According to DFT-PBEsol, PtPdCr6N2 in Fm-3m, cubic (+6.75% shear deformation between [001] and [110]) (remark: doubtful) has a lowest optical phonon at the zone centre (negative if imaginary) of 66.49 cm⁻¹.